We ran r2SCAN on an In atom (bonded to 5 O; 3.73 Å from the defect) at interstitial H (charge -1; as H on metal; nearest metals Zn at 1.6 Å, Zn at 1.7 Å, Zn at 2.5 Å, Zn at 2.9 Å and Zn at 3.1 Å) in amorphous InGaZnO4 of low density (5.53 g/cm³) (remark: not checked against measurements; a learned potential made the glass; usually not the lowest form at this charge; includes a lasting rearrangement of the glass; without the cell's charged background, about 0.2 eV higher per unit of positive charge; with the core hole its sign may differ) and found that its In 1s BE shift (initial state only) vs. mean In BE of the defect-free film is -0.45 eV and its initial-state In 1s core-level binding energy shift relative to the same atom in the defect-free structure is -0.02 eV.
When interstitial O at the perfect 60° dislocation in Si (Fd-3m) (Burgers vector 1/2⟨110⟩, line along ⟨110⟩, glide plane (111), core structure: glide set, with a 5/7 ring and its core atoms paired along the line, one defect per 15.4 Å of line) is calculated with r2SCAN (remark: this method missed its lab check), the defect–dislocation interaction energy, attraction counted as positive, Fermi energy 0.21 eV above the valence band edge is 1.44 eV and the defect–dislocation interaction energy, attraction counted as positive, Fermi energy 0.34 eV above the valence band edge is 1.44 eV.
We ran r2SCAN+rVV10 on a surface F atom (bonded to Ti; level with the surface's top heavy atom; one of 6 alike) of fluorinated anatase TiO2(101), with 5.2 terminal F and 5.2 bridging F per nm² and found that its F–Ti bond length is 1.75 Å.
When surface decomposition of AlCl$_{2}$* to AlCl* + Cl* on the Al termination of RuAl(100) is calculated with harmonic transition-state theory on RPBE//rev-vdW-DF2, the log10 of the forward rate constant in s⁻¹ at 200 °C is 8.5, the log10 of the forward rate constant in s⁻¹ at 300 °C is 9.2, the log10 of the forward rate constant in s⁻¹ at 400 °C is 9.8 and the log10 of the reverse rate constant in s⁻¹ at 300 °C, per site at unit coverages is 9.1.
When the splitting of the adsorbed acetylacetonate complex CoO(acac) into surface-bound Co(acac) and O species on Co(0001) (acac: acetylacetonate) is calculated with RPBE//rev-vdW-DF2 (remark: the saddle has no imaginary mode on a rigid slab), the E$_{TS}$ − E$_{IS}$, with the adsorbed reactant as initial state is 0.95 eV.
When the band of the umbrella of SiH3 bonded to Si (one mode per cell) at the reacting site after the step Si2H6(g) → Si2H5* + H* (at neighbouring atoms of two dimers in one row (bare Ge and bare Ge)) on clean Ge(001)-2×1 (2.6 nm² cell) is calculated with rev-vdW-DF2 (remark: not checked against measurements; the product may have lower forms), the IR band intensity per simulation cell (electric field along the surface normal) is 1.7 km/mol.
When an O atom (bonded to 3 Zn; 3.20 Å from the defect) at an O vacancy holding one H (charge +1; as H on metal; the missing O was bonded to 1 In and 3 Zn; nearest metals Zn at 1.7 Å, Zn at 1.9 Å, In at 2.2 Å, Zn at 2.5 Å and Ga at 3.6 Å) in amorphous indium gallium zinc oxide with an atomic ratio of In:Ga:Zn = 1:1:4 is calculated with r2SCAN (remark: not checked against measurements; a learned potential made the glass; without the cell's charged background, about 0.2 eV higher per unit of positive charge; with the core hole its sign may differ), the O 1s BE shift (initial state only) vs. mean O BE of the defect-free film is -0.28 eV and the initial-state O 1s core-level binding energy shift relative to the same atom in the defect-free structure is 0.05 eV.
We ran r2SCAN on C diffusion along the Σ5 (310)[001] symmetric tilt grain boundary in fcc Ag (remark: this method missed its lab check) and found that its energy of substitutional C above the most favourable C configuration there is 0.81 eV and its interstitial carbon energy relative to the most stable carbon state there is 0.00 eV.
When the reaction MoH2Cp2* + O* → MoH2(cyclo[CCHCHCHCH])(Cp)* + OH* on Mo(111) is calculated with RPBE//rev-vdW-DF2 (remark: this method puts whole depositions too far uphill), the energy change of the surface reaction, each species adsorbed on its own is -1.40 eV.
We ran r2SCAN+rVV10 on a neutral Sn atom on Si's site in H-saturated Si(001)-(2×1) surface (calculated in a cell of 2.36 square nanometers) (remark: its k-points omit Γ, so the gap may be too wide) and found that its highest occupied level of the slab (with Sn in the third atomic layer (between the dimer rows), relative to vacuum) is -5.01 eV, its lowest unoccupied level of the slab (with Sn in the third atomic layer (between the dimer rows), relative to vacuum) is -3.65 eV, its highest occupied level of the slab (with Sn in the third atomic layer (under a dimer row), relative to vacuum) is -5.03 eV and its lowest unoccupied level of the slab (with Sn in the third atomic layer (under a dimer row), relative to vacuum) is -3.67 eV.
We ran ωB97M-V//ωB97X-D3(BJ) on gaseous HfCpF (name: (cyclopentadienyl)fluorohafnium) (remark: spin-contaminated) and found that its ground-state 2S + 1 value is 1.
When gaseous SnFCl2 (name: dichlorofluorotin) is calculated with binary-encounter-Bethe (BEB) theory on Hartree-Fock orbitals with an ωB97M-V threshold, the total electron-impact ionization cross section at the peak is 9.95 Å².
We ran r2SCAN+rVV10//rev-vdW-DF2 on the reaction CO* → C* + O* on Si-terminated tetragonal MoSi2(112) (remark: the same calculation in rev-vdW-DF2 missed its lab check; the surface itself rearranges) and found that its E$_{TS}$ − E$_{IS}$, with the adsorbed reactant as initial state is 0.64 eV and its transition-state level on the energy profile, with the gas-phase reactant as zero is -0.07 eV.
We ran r2SCAN on the bound F–vacancy pair, with the vacancy on the Ta site, in TaN (No. 187) (remark: not checked against measurements) and found that its base-10 logarithm of the number of vacancies per host atom needed to bind half of the fluorine atoms at 100 °C is -47.6, its base-10 logarithm of the number of vacancies per host atom needed to bind half of the fluorine atoms at 400 °C is -26.8 and its base-10 logarithm of the number of vacancies per host atom needed to bind half of the fluorine atoms at 800 °C is -17.2.
We ran HISS + transition-state theory with a kT/h prefactor on regular Al-O bonding site near the all-amorphous interface of Al$_{2}$O$_{3}$ on In$_{3}$GaZn$_{2}$O$_{8}$ (0.0 Å into the amorphous Al2O3 from interface 1, total charge 0, reaction: among the atoms of Al-O + H2, a step that breaks In-O, In-O, Zn-O, O-Al, O-Al, Al-O and H-H and forms Ga-H, Ga-O, In-H, Zn-O, Zn-O, O-Al, O-H and Al-O) (remark: one path at one site in one model; a more direct path may be much lower; may include a change elsewhere in the stack; more than one step, with one saddle converged; not checked against measurements) and found that its order of magnitude, log10(k/s⁻¹), of the forward rate with zero-point vibrational energy correction at 125 °C is -21.2, its order of magnitude, log10(k/s⁻¹), of the forward rate with zero-point vibrational energy correction at 400 °C is -7.0, its log10 of the reverse-reaction rate per second with zero-point vibrational energy correction, 125 °C is -13.5 and its log10 of the reverse-reaction rate per second with zero-point vibrational energy correction, 400 °C is -2.5.
We ran optB88-vdW//rev-vdW-DF2 on an adlayer of cod on Al-terminated θ-CuAl2(001) (1.46 nm² cell, cod: 1,5-cyclooctadiene) (remark: not checked against measurements; lies above a mixture of thinner and denser layers in rev-vdW-DF2) and found that its ΔE$_{ads}$ per adsorbate (mean, 1.4 nm^-2, negative = exothermic) is -1.48 eV and its ΔE$_{ads}$ per adsorbate (mean, 2.1 nm^-2, negative = exothermic) is -1.51 eV.
When a Si vacancy near the interface of coherently strained Si$_{0.75}$Ge$_{0.25}$ on a Si(001) substrate (2.1 Å deep in Si$_{0.75}$Ge$_{0.25}$, measured from interface 1, 4-fold coordinated by Si) is calculated with HSE06 (remark: one site in one model; a nearby site is lower; a lower state of another sort isn't counted; this method missed its lab check), the effective electron correlation energy, U_eff, of the defect in charge state +1 is 0.03 eV, the effective electron correlation energy, U_eff, of the defect in charge state 0 is 0.75 eV and the effective electron correlation energy, U_eff, of the defect in charge state -1 is 0.09 eV.
We ran DD-PBE0 on HSE06 geometries on a Sn vacancy (VSn) in rutile SnO$_{2}$ (No. 136) (defect charge -2, spin quantum number 1, point symmetry close to -1 (C$_{i}$)) (remark: this charge is never the stable one) and found that its net unpaired spin on all oxygen atoms combined is 2.03 electrons and its net unpaired spin on all tin atoms combined is -0.03 electrons.
When a C atom (in C5H5; bonded to H and 2 C, and to Al of the surface) of reacted ZrCp(NMe2)3 (split into C6H18N3Zr (on Al and O) and C5H5 (on Al)) on clean α-Al$_{2}$O$_{3}$(0001) slab (at a coverage of 0.73/nm²) is calculated with PBEsol ΔSCF on r2SCAN+rVV10 geometries (remark: not checked against measurements; other products may be lower), the core-level C 1s binding-energy shift (relative to C bonded to H, 2 C and Zr in gaseous ZrCp(NMe2)3) is -1.50 eV.
When Pd replacing Zr (PdZr) in monoclinic ZrO$_{2}$ (most stable configuration of each charge state) is calculated with DD-r2SCAN (remark: not checked against measurements), the acceptor ionization energy (0/-) is 2.61 eV, the shift per unit pressure of the (0/-1) defect level measured from the valence band edge, E$_{T}$ − E$_{V}$ is 33 meV/GPa and the pressure dependence of the (0/-1) level depth below E$_{C}$, d(E$_{C}$ − E$_{T}$)/dP is -31 meV/GPa.
When an O vacancy with added 2 H near the interface of amorphous Al2O3 on amorphous InGaZn4O7 (5.2 Å into the amorphous Al2O3 from interface 1) is calculated with HSE06 (remark: one site in one model), the net spin polarization N↑ − N↓ in charge state 0 is 0.00 μB.
We ran DD-PBE0 on interstitial O in amorphous In-Zn oxide (In:Zn = 1:3) (at a site where it rests at charge 0 as a peroxide ion, with O bonded to Zn at 1.95 Å, In at 2.21 Å, and O bonded to Zn at 1.95 Å, Zn at 2.06 Å, Fermi level at the conduction band minimum, against ½O2) (remark: a learned potential made the glass; not checked against measurements, and a related check on crystals missed; one site in one model; includes a lasting rearrangement of the glass) and found that its energy required to form the defect in charge state -2 is -0.72 eV.
When an In atom (neighbours O at 2.11, 2.14, 2.16, 2.21, 2.27 and 2.29 Å; nearest metal Zn at 2.85 Å; 3.87 Å from the defect) at interstitial H (charge 0; as H on metal; nearest metals Zn at 1.7 Å, Zn at 2.3 Å, In at 2.7 Å, Ga at 2.7 Å and Zn at 3.0 Å) in amorphous In-Ga-Zn oxide (In:Ga:Zn = 1:1:2) is calculated with r2SCAN (remark: a learned potential made the glass; this method's Ga and In couplings were 30 to 70% too small in two measured radicals; the isotropic part lacks core polarization; this form is never the stable one in HSE06), the isotropic ¹¹⁵In HFCC is -25.6 MHz, the ¹¹⁵In HFCC (smallest-magnitude principal component) is -24.0 MHz, the ¹¹⁵In hyperfine coupling tensor principal component (intermediate in magnitude) is -26.1 MHz and the strongest principal hyperfine coupling to the indium-115 nucleus is -26.5 MHz.
We ran r2SCAN+rVV10 on rescaled rev-vdW-DF2 geometries on one tin atom incorporated on the nickel sublattice of NiAl at 0.2 Å below the Al/Ni-terminated (110) face (Sn shifts off the site during geometry optimization) (remark: the same calculation in rev-vdW-DF2 missed its lab check on pure metals) and found that its substitution energy (Sn taken from solid α-Sn, Ni returned to ferromagnetic solid Ni) is 0.30 eV and its solute segregation energy (zero at the corresponding site 4.2 Å deep, negative where this site is more stable) is -3.54 eV.
When Hf on Ni's site in Ni (Fm-3m) is calculated with PBEsol, the local magnetic moment on the solute atom is -0.1 μB and the change in total magnetic moment due to the defect is -4.3 μB.
When gaseous ZrF3 is calculated with ωB97M-V//PBE0-D3(BJ), the spin multiplicity of the lowest-energy spin state is 2.
We ran LC-ωPBE-D3(BJ)/SMD//B3LYP-D4 on Si-Si bond cleavage in Si(OH)$_{3}$-SiH$_{3}$ (a cluster model of silicon) by H$_{2}$F$_{3}$⁻ in aqueous solution (3 additional explicit water molecules, 1 M etchant, associative mechanism) (remark: this method missed its lab check) and found that its free energy of the pre-reaction complex with respect to the isolated reactants at 25 °C is 16.5 kJ mol⁻¹, its free energy of the Si–F bond-forming transition state TS1 relative to the isolated reactants at 25 °C is 54.8 kJ mol⁻¹, its free energy of the adduct intermediate relative to the isolated reactants at 25 °C is 40.9 kJ mol⁻¹, its ΔG(TS2) vs. separated reactants (Si–Si cleavage, 4 H transfers, 25 °C) is 76.4 kJ mol⁻¹ and its Gibbs free energy of the product complex relative to the separated reactants at 25 °C is -107.9 kJ mol⁻¹.
We ran optB88-vdW//rev-vdW-DF2 on the reaction Ir(CH2CHCH2)(CO)3* + H* → Ir(CO)3* + CH3CHCH2* on Ir(111) (remark: the same calculation in rev-vdW-DF2 missed its lab check; a bond is so stretched that an adsorbate may be little more than its pieces; a ligand is bound by another atom than usual; the saddle is only one stage's, and another may be higher; a lower path, on which other bonds change too, may exist; the barrier may be far too high, as the path may not begin at the reactant's lowest pose; DFT didn't follow the whole path) and found that its barrier height from the separately adsorbed reactants is 1.67 eV.
When N on O's site in amorphous In-Ga-Zn oxide (In:Ga:Zn = 2:2:1) (at an O site originally bonded to Ga at 1.84 Å, Zn at 2.02 Å, In at 2.09 Å) is calculated with HSE06 (relaxed in HSE06) (remark: a learned potential made the glass; not checked against measurements, and a related check on crystals missed; the RPA puts such levels lower in energy; one site in one model), the (+/-) charge transition level below the CBM is 0.67 eV.
When the reaction O-H* + HfCp2Me2 → O-Hf(C5H5)Me2* + CpH (HfCp2Me2 = bis(cyclopentadienyl)dimethylhafnium) at a full inhibitor layer of butanethiol (bound by BuSH + OH* → C4H9S* + H2O; 3.3 per nm²), less one molecule per cell, on amorphous HfO2 with 6.7 OH per nm² (1.19 nm² cell) is calculated with rev-vdW-DF2//r2SCAN+rVV10 (remark: not checked against measurements; one patch of a glass that a learned potential made), the apparent activation energy relative to the separated reactants is 0.52 eV, the ΔE‡ (from the adsorbed state) is 1.26 eV, the ΔE$_{TS}$ = E$_{TS}$(with inhibitor) − E$_{TS}$(without inhibitor), best site on each surface is 0.29 eV, the final-state energy with products adsorbed, relative to reactants at infinite separation is -0.66 eV and the reaction energy from the separated reactants to the separated products is -0.30 eV.
We ran r2SCAN+rVV10 on cation-deficient wurtzite Zn$_{0.67}$Mg$_{0.33}$O with 4.17% of cation sites vacant to compensate In on 8.33% of cation sites (0 GPa, Zn$_{26}$Mg$_{16}$In$_{4}$O$_{48}$ quasirandom supercell, single configuration) and found that its average Bader charge per Zn atom is 1.28 e, its average Bader charge per Mg atom is 1.74 e, its average Bader charge per In atom is 1.86 e and its average Bader charge per O atom is -1.43 e.
We ran r2SCAN ΔSCF on r2SCAN+rVV10 geometries on a surface Ru atom (bonded to H and 9 Ru; 1.2 Å below the adsorbate-free surface's top heavy atom; one of 3 alike) beside intact adsorbed GaEt3 on Ru(0001)-(2×2) with 0.25 ML of O in hcp sites (at a coverage of 0.99/nm²) (remark: its lab check passed, but had no case like this; at best metastable, as a reacted form is lower) and found that its Fermi-referenced Ru 3d5/2 XPS binding energy calibrated to a single measured peak is 279.57 eV, its binding energy offset of the ruthenium 3d5/2 photoemission peak from the substrate's own peak is -0.43 eV, its initial-state contribution to the Ru 3d5/2 core-level shift relative to the substrate peak is -0.40 eV and its final-state (screening) contribution to the Ru 3d5/2 binding energy shift from the substrate line is -0.03 eV.